InAl2Sn in Fm-3m by MS-PBEl (remark: doubtful) -> D(E) averaged from about 0.2 eV below to about 0.2 eV above EF 0.435 states/eV per atom, mean Fermi velocity ⟨vF⟩ 12.58 10⁵ m/s
InSe in F-43m by PBEsol+D3 -> D(E) averaged from about 0.2 eV below to about 0.2 eV above EF 0.558 states/eV per atom, mean Fermi velocity ⟨vF⟩ 5.051 10⁵ m/s
In2SbAlAs4 in R3m by hybrid DFT (HSE06) -> D(E) averaged from about 0.2 eV below to about 0.2 eV above EF 0.103 states/eV per atom
Cu2Ge3S2Se3 in R3m, at 0.5 GPa by hybrid DFT (HSE06) -> D(E) averaged from about 0.2 eV below to about 0.2 eV above EF 0.384 states/eV per atom